crystal  space group  case  experiment  method  remark  result
the gas-phase dissociative ionization e⁻ + TaFCl4 → TaFCl3 + Cl⁺ + 2 e⁻  -  -  -  ωB97M-V//ωB97X-D3(BJ)  not checked against measurements  thermochemical threshold energy at 0 K 16.73 eV
H-saturated Si(100)-(2×1) dimer surface, one H per dimer atom  -  reaction Si-H* + SiMe3(NMe2) → Si-NMe2* + SiHMe3 (ligand's swap with surface hydrogen), in-plane supercell area 1.18 nm²  -  ωB97M-V//r2SCAN+rVV10  not checked against measurements  adsorption energy before reaction (negative if bound) -0.52 eV; reaction energy (from the separated reactants to the separated products) -0.05 eV; reaction energy (from the separated reactants to the adsorbed products, before desorption) -0.42 eV; desorption energy of the gaseous product 0.36 eV
cubic iridium (100)  Fm-3m, no. 225  assuming the surface does not reconstruct  Ir (fcc, Fm-3m): work function 5.67 eV ((100) face, field emission retarding potential)  GGA-PBEsol  not checked against measurements  work function 5.7 eV
the reaction W(OH)Cl4* + H* → WCl4* + H2O* on W(110)  -  -  -  RPBE//rev-vdW-DF2  this method puts whole depositions too far uphill  reaction energy (each species adsorbed separately) 0.76 eV
low-density amorphous InGaZnO4 (4.75 g/cm³)  -  O atom (bonded to 2 In and 2 Ga at 1.88 to 2.41 Å), melt-quench model no. 6, without defects  -  LAK on r2SCAN geometries  such values missed their lab check; a learned potential made the glass  quadrupole coupling C_Q of ¹⁷O -3.03 MHz
In4AsP3  P-43m  Sn on P's site, an ordered alloy  -  r2SCAN+rVV10 with HSE06 band edges  this method missed its lab check  transition level above valence band (+1/0) 0.23 eV; transition level below conduction band (+1/0) 0.92 eV; transition level above valence band (0/-1) 0.52 eV; transition level below conduction band (0/-1) 0.63 eV
H_O (one H on an O site) in amorphous In-Ga-Zn oxide with In:Ga:Zn = 5:1:6  -  defect charge 0, H bridging Zn and In at 1.58 and 2.00 Å respectively, H to nearest O 2.45 Å  -  r²SCAN  a learned potential made the glass  Bader charge of H -0.43 e
V_O near the a-SiO2/a-InGaZnO4 interface  -  5.9 Å into the amorphous SiO2 from interface 2, total charge 0, reaction: Si-Si + HF → Si-F + H-Si  -  RPBE + transition-state theory with a kT/h prefactor  one path at one site in one model; may include a change elsewhere in the stack; the reactants have a lower arrangement; not checked against measurements  log10 of the zero-point-corrected forward rate per second (at 125 °C) -7.3; log10 of the zero-point-corrected forward rate per second (at 400 °C) 1.2
4H-SiC  P63mc  N on C's site next to a vacancy of C, 4H polytype, charge -1, on the C site with 4 Si at 1.89 Å and the C site with 4 Si at 1.88 to 1.90 Å, atom: C with 4 Si at 1.84 to 1.89 Å, 3.2 Å from the defect  -  PBEsol ΔSCF on r2SCAN geometries  such values missed their lab check  core-level C 1s binding-energy shift (relative to the same site in the perfect crystal) -0.63 eV; core-level C 1s binding-energy shift (relative to the mean over C's sites in the perfect crystal) -0.60 eV
adlayer of chd on Ru/Si-terminated CsCl-type RuSi(110)  -  0.97 nm² cell, chd: 1,3-cyclohexadiene  -  RPBE//rev-vdW-DF2  not checked against measurements; a forced packing, past saturation  mean adsorption energy per adsorbate (negative if bound) (4.1 per nm²) 1.34 eV
gas-phase ion-pair formation e⁻ + nPrNH2 → CH3CH2CH2NH⁺ (rearranged) + H⁻ + e⁻  -  parent molecule: propylamine  -  PBE0-D3(BJ)//ωB97X-D3(BJ)  not checked against measurements  thermochemical threshold energy at 0 K 8.71 eV
(0001)-oriented α-Al2O3 with its surface hydroxylated to 15.3 bridging OH per nm²  -  Al atom (in C2H5Al; bonded to C, and to 3 O of the surface) of the adsorbed product of the step O-H* + O-AlEt2* → (O)2AlEt* + C2H6 (earlier: AlEt3 monomer binds at O-H and loses Et as C2H6), at a coverage of 0.73/nm²  -  HSE06 ΔSCF on r2SCAN+rVV10 geometries  its lab check passed, but had no case like this; the product may have lower forms  core-level Al 2p3/2 binding-energy shift (relative to the substrate's own line) -0.18 eV